First-principles data

compound	system	method	remark	lower estimate of log10 of the relative uptake rate, Ru(0001) vs. SiO2, at T = 150 °C	lower estimate of log10 of the relative uptake rate, Ru(0001) vs. SiO2, at T = 350 °C	upper limit of log10 of the uptake rate on Ru(0001) over that on SiO2 at 150 °C	upper limit of log10 of the uptake rate on Ru(0001) over that on SiO2 at 350 °C
pristine Ru(0001) compared to a-SiO2 with a surface OH density of 4.1 per nm²	initial uptake of RuO4 after the inhibitor 2,2,6,6-tetramethyl-3,5-heptanedione (enol) (100 Pa; a layer with a one-molecule gap in each cell wherever it stays), under 10 Pa of precursor	transition-state theory on r2SCAN+rVV10 (no better than guessing on published processes)	this method missed its lab check on sticking probabilities; first steps on ideal surfaces, not a film's selectivity; one patch of a glass that a learned potential made; the limits are for a further step that takes 1 s or no time; the slab has a lower form; this approach missed its lab check on selectivity; uptake on Ru(0001) is rough; uptake on SiO2 is rough	11.3	2.8	23.4	4.9